Calculated properties

the aqueous cleavage of the Si-O bond of Si(CH3)(OH)2-OSiH3 (a cluster model of a low-k organosilicate) by H2F3⁻, 3 further explicit waters, etchant at 1 mol/L, associative path
functional: ωB97M-V/C-PCM//B3LYP-D4
remark: this method missed its lab check
ΔG of the product complex vs. separated reactants (25 °C): 25.5 kJ/mol

wurtzite-type ZnO with manganese substituted on 8.33% of the cation sites, stress-free, one quasi-random Zn44Mn4O48 cell
functional: r2SCAN
remark: not checked against measurements
unit-cell parameter a: 3.246 Å
lattice parameter c: 5.227 Å

a-Si₃N₄ with an areal density of 4.3 per nm² for NH₂ and 4.3 per nm² for NH, tricarbonyl(trimethylenemethane)ruthenium adsorbed on a full inhibitor layer of benzoic acid (bound by PhCOOH + NH2* → C7H5O2* + NH3; 4.3 per nm²), less one molecule per cell,, 1.16 nm² cell, gas at 10 Pa
functional: transition-state theory on rev-vdW-DF2//r2SCAN+rVV10
remark: not checked against measurements; one patch of a glass that a learned potential made; the slab has a lower form; with estimated vibrations
log₁₀ of the equilibrium fractional surface coverage of the undissociated molecule at 250 °C, reactions excluded: -9.8

atomic oxygen on the bare IrO₂(110) surface, coverage 0.83 per nm²
functional: r2SCAN+rVV10
remark: this method missed its lab check; the thin slab distorts
adsorption energy E_ads (negative = exothermic): -4.16 eV
binding energy relative to ½ O₂ (negative = more stable than ½ O₂): -1.33 eV

SiI₂* on Cu(111)
functional: rev-vdW-DF2
remark: this method missed its lab check; some starts fell apart, so it may be short-lived
E_ads (negative if bound): -2.28 eV
ΔE_f (vs. HI(g), SiH₄(g), H₂(g)): -2.36 eV

indium gallium zinc oxide InGaZnO₄ in P2/m, #10, nearest-neighbor Hf_In–Fᵢ pair, Ga and Zn ordered in rows, charge 0, on the In site with 6 O at 2.17 to 2.23 Å, atom: O with 1 Zn at 2.03 Å, 2 In at 2.05 to 2.21 Å, 1 Hf at 2.12 Å and 1 F at 2.27 Å, 2.1 Å from the defect
functional: HSE06 ΔSCF on r2SCAN geometries
remark: such values missed their lab check
oxygen 1s core-electron binding energy minus its value at the same site in the defect-free lattice: -0.31 eV
O 1s XPS chemical shift vs. the mean of all oxygen sites in the defect-free crystal: -0.55 eV

YAuIn intermetallic in P6̄2m, #189, r2SCAN structure
functional: r2SCAN + Boltzmann transport with a constant relaxation time
remark: this method missed its lab check on Hall coefficients for a constant mean free path; so anisotropic that a polycrystal's value can lie far from the mean
low-field ordinary Hall constant at 295 K for a field applied along the a direction (positive if hole-like): 3.56 ×10⁻¹⁰ m³/C
ordinary Hall coefficient R_0 in the low-field limit (T = 295 K, H ∥ c, negative for electrons): 77.1 ×10⁻¹⁰ m³/C
orientationally averaged weak-field ordinary Hall coefficient at 295 K: 28.1 ×10⁻¹⁰ m³/C

α-cristobalite SiO2(101) with 4.9 single silanols per nm², etch step (*CH2)(*O)2SiF + HF(g) → (*O)2SiF2 + *CH3 (HF breaking the Si-C back bond; CH2 in place of one of the site's O neighbours), 1.63 nm² cell
functional: transition-state theory on ωB97M-V//r2SCAN+rVV10 with a CCSD(T) cluster correction
remark: r2SCAN+rVV10 missed its lab check on barriers
log10 of the reaction rate per free site (s⁻¹) from the gas at 1 Torr and 25 °C: -29.7
log10 of the reaction rate per free site (s⁻¹) from the gas at 1 Torr and 250 °C: -15.9
log10 of the reaction rate per free site (s⁻¹) from the gas at 1 Torr and 600 °C: -8.5
base-10 logarithm of the forward rate constant in s⁻¹ at 25 °C, with the adsorbed state as the initial state: -29.2
base-10 logarithm of the forward rate constant in s⁻¹ at 250 °C, with the adsorbed state as the initial state: -11.2
base-10 logarithm of the forward rate constant in s⁻¹ at 600 °C, with the adsorbed state as the initial state: -1.7

Zr substituting for Al at the Σ5 (210)[001] symmetric tilt grain boundary in CsCl-type NiAl, substituting for Al 3.5 Å from the boundary plane, one solute atom per 0.73 nm²
functional: r2SCAN
remark: not checked against measurements
segregation energy relative to a substitutional site in bulk NiAl (negative = favorable segregation): 0.11 eV

titanium phosphide Ti₃P in P4₂/n, #86
functional: rev-vdW-DF2
remark: not checked against measurements
harmonic Gibbs free energy of formation at 200 °C from solid Ti and black phosphorus: -0.860 eV/atom
harmonic Gibbs free energy of formation at 300 °C from solid Ti and black phosphorus: -0.855 eV/atom
harmonic Gibbs free energy of formation at 400 °C from solid Ti and black phosphorus: -0.850 eV/atom

dangling bond of N3≡Ga• type near the SiO₂ interface with both polar faces of GaN, 0.7 Å into the GaN from interface 1, the Ga face, (0001), of GaN against SiO2, total charge 0, reaction: among the atoms of Ga• + HF, a step that breaks N-Ga, Ga-F and O-H and forms Ga-H, Ga-F and Ga-O
functional: HISS
remark: one path at one site in one model; a more direct path may be much lower; more than one step, with one saddle converged; not checked against measurements
forward barrier height: 2.02 eV
activation energy for the reverse reaction, E_a,r: 0.73 eV

hexagonal La₂O₃, Sn_La defect, charge +1, on the O site with 4 La at 2.37 to 2.45 Å
functional: r2SCAN
remark: such values missed their lab check
initial-state chemical shift of the oxygen 1s binding energy for one atom 1.6 Å from the centre of the defect, referenced to the perfect lattice: -0.20 eV
O 1s core-electron binding energy shift ΔCEBE referenced to defect-free bulk (initial-state model, mean of 3 atoms at a distance of 2.2 Å from the defect centre): 0.36 eV
initial-state O 1s core-level binding energy shift relative to the pristine crystal, averaged over 3 atoms at 3.8 Å from the defect center (lower value of 2 inequivalent site types at that distance): -0.06 eV
mean O 1s BE shift vs. defect-free bulk in the initial-state approximation (3 atoms 3.8 Å from the defect centre, higher-valued of 2 groups at this distance): 0.47 eV

initially bare Pt(111), after adsorbing 1.2 H per nm², 0.80 nm² cell
functional: rev-vdW-DF2//r2SCAN+rVV10
remark: r2SCAN+rVV10 missed its lab check on level shifts; r2SCAN+rVV10's magnetism here may be an artefact
φ: 5.86 eV
Δφ vs. the unmodified surface: -0.07 eV

AlClI3 adsorbed on Al-terminated γ-TiAl(110)
functional: rev-vdW-DF2
remark: a bond is so stretched that an adsorbate may be little more than its pieces
Bader net charge Q_ads: -2.14 e
ΔWF on adsorption, 1.37 nm² per adsorbate: 0.07 eV
highest-frequency harmonic mode of the adsorbate: 316 cm-1

bare CoSi2(111), ending in a Si-Co-Si trilayer, surface Si atom (bonded to 3 Co and 2 Si, and to N of the adsorbate; 0.1 Å above the adsorbate-free surface's top heavy atom) beside intact adsorbed Sn(NMe2)4, coverage 0.91 per nm²
functional: r2SCAN+rVV10
remark: partly dissociated, with a bond stretched by over 18%; at best metastable, as a reacted form is lower
shortest Si–Co bond length: 2.25 Å
maximum Si–Co bond length: 2.33 Å
shortest Si-Si bond distance: 2.51 Å
upper end of the Si–Si bond-length range: 2.57 Å
Si–N(ads) bond length: 1.86 Å

loss of O⁺ from gas-phase CoOF⁺ leaving neutral CoF
functional: ωB97M-V//ωB97X-D3(BJ)
remark: not checked against measurements; a ground state's spin is unsure; spin-contaminated
dissociation energy at 0 K: 6.48 eV